Calculated properties

Task: estimate the HSE06+BSE result for GaAlN2 [Pmn21, #31].
Answer: RI at 589 nm (incl. excitons) 2.313